Calculated properties

With HISS, we obtain for a Ge dangling bond back-bonded to three Ge atoms near the nitrided GeO$_2$/Ge(001) interface (0.9 Å into the Ge from interface 1, total charge 0, reaction: Ge• + H2 → Ge-H + H) (remark: one path at one site in one model; the released atom ends up bonded, not free; not checked against measurements) an energy of the initial state relative to the neutral dangling bond alone and H2 in the gas of 0.27 eV, an energy of the transition state relative to the neutral dangling bond alone and H2 in the gas of 1.42 eV and a reaction energy from separated reactants to separated products of 1.38 eV.
Calculations on a near-interface Si dangling bond with three C back-bonds at SiO$_2$/4H-SiC(11-20) (0.8 Å into the 4H-SiC from interface 1, total charge 0, reaction: Si• + H2 → Si-H + H) with r2SCAN+rVV10 (remark: one path at one site in one model; the same calculation in HSE06 missed its lab check) yield an energy of the initial state relative to the neutral dangling bond alone and H2 in the gas of -0.04 eV, an energy of the transition state relative to the neutral dangling bond alone and H2 in the gas of 0.62 eV and a reaction energy from separated reactants to separated products of 0.74 eV.
With LC-ωPBE, we obtain for an N dangling bond bonded to three Ga in the Si$_3$N$_4$/GaN(1-100) interfacial region (1.0 Å into the GaN from interface 2, total charge 0, reaction: N• + H2 → N-H + H) (remark: one path at one site in one model; the start was held apart, and is no minimum; not checked against measurements) an energy of the initial state relative to the neutral dangling bond alone and H2 in the gas of 1.09 eV.
With r2SCAN+rVV10, we obtain for a near-interface Si dangling bond with three O neighbours in SiO$_2$/Si(110) (model 2) (3.5 Å into the amorphous SiO2 from interface 1, total charge 0, reaction: Si• + H2 → Si-H + H) (remark: one path at one site in one model; the same calculation in HSE06 missed its lab check) an energy of the initial state relative to the neutral dangling bond alone and H2 in the gas of -0.04 eV, an energy of the transition state relative to the neutral dangling bond alone and H2 in the gas of 0.60 eV, an energy of the final state relative to the neutral dangling bond alone and H2 in the gas of 0.40 eV and a reaction energy from separated reactants to separated products of 0.54 eV.